Relaxed structures from a DFT study of the aqueous cleavage of the Si-N bond of SiF3-N(SiH3)2 (a cluster model of silicon nitride) by HF with acetic acid; 3 further explicit waters, its parts already together

They can include metastable forms and fragments. Learned potentials proposed many of the starting structures.

An intermediate (2 C, 4 F, 17 H, 1 N, 5 O and 3 Si atoms, singlet), relaxed in B3LYP-D4 in a continuum of water:
32
pbc="F F F"
F -1.403 -2.787 -0.524
Si -0.181 -1.64 -0.479
F 0.534 -2.369 0.856
F 0.801 -2.465 -1.543
N -1.255 -0.556 0.771
Si -0.621 -0.537 2.47
Si -3.036 -0.887 0.681
F -0.894 -0.758 -1.738
C 3.173 -1.215 0.235
C 2.268 -0.101 -0.163
O 1.033 -0.245 -0.385
O 2.777 1.072 -0.262
O -1.142 2.364 0.395
O 1.138 2.74 -1.096
O 0.271 1.274 -3.207
H 0.805 -0.169 2.467
H -1.399 0.514 3.168
H -0.892 -1.84 3.102
H -3.314 -2.139 1.408
H -3.685 0.245 1.383
H -3.479 -0.922 -0.721
H -1.158 0.433 0.459
H 4.22 -0.904 0.155
H 2.944 -1.48 1.279
H 2.971 -2.1 -0.38
H -1.194 2.777 1.272
H -1.924 2.691 -0.078
H 0.826 2.304 -1.933
H 0.346 2.7 -0.506
H 2.054 1.808 -0.591
H -0.162 0.538 -2.727
H -0.423 1.654 -3.766
